Computed values

HSE06 run on (0001)-oriented B2BiFO4 surface (No. 145), outermost layer F, subsurface O, from the bulk band edges finished: electron affinity = 1.93 eV
r2SCAN+U run on (001)-oriented Fe2O5Te surface (No. 14), outermost layer O, subsurface O and Fe finished: surface energy = 1.01 J/m2